Simulation summary

At the r²SCAN level, Mg2AsN3 (Cmc21) shows a density of 3.83 g/cm³ and a cohesive energy of 4.10 eV/atom.